Simulation summary

D019 MoIr3 was studied in r²SCAN, where its spin polarization of the current (negative for minority spin) equals 0.00 %, its min. plasma freq. over all directions equals 5.50 eV, its largest principal value of the plasma frequency tensor equals 5.80 eV, its ρλ product equals 9.1 10⁻¹⁶ Ω m², its best-axis resistivity scaling figure of merit ρ_0 × λ equals 8.4 10⁻¹⁶ Ω m² and its highest ρλ among the transport axes equals 9.6 10⁻¹⁶ Ω m².
Mn4Co3 (R-3, rhombohedral) was studied in r²SCAN, where its spin polarization of the current (negative for minority spin) equals 71 %, its min. plasma freq. over all directions equals 2.62 eV, its largest principal value of the plasma frequency tensor equals 3.08 eV, its ρλ product equals 17.9 10⁻¹⁶ Ω m², its best-axis resistivity scaling figure of merit ρ_0 × λ equals 15.6 10⁻¹⁶ Ω m² and its highest ρλ among the transport axes equals 19.3 10⁻¹⁶ Ω m².
Within r²SCAN, Ir3Al4 (R-3m, rhombohedral) is found to have a spin polarization of the current (negative for minority spin) of 0.00 %, a min. plasma freq. over all directions of 3.51 eV, a largest principal value of the plasma frequency tensor of 5.87 eV, a ρλ product of 11.8 10⁻¹⁶ Ω m², a best-axis resistivity scaling figure of merit ρ_0 × λ of 9.5 10⁻¹⁶ Ω m² and a highest ρλ among the transport axes of 23.6 10⁻¹⁶ Ω m².
Within r²SCAN, La3MgAl2 (P-3m1) is found to have a spin polarization of the current (negative for minority spin) of 0.00 %, a min. plasma freq. over all directions of 1.79 eV, a largest principal value of the plasma frequency tensor of 2.05 eV, a ρλ product of 38.5 10⁻¹⁶ Ω m², a best-axis resistivity scaling figure of merit ρ_0 × λ of 37.5 10⁻¹⁶ Ω m² and a highest ρλ among the transport axes of 40.7 10⁻¹⁶ Ω m².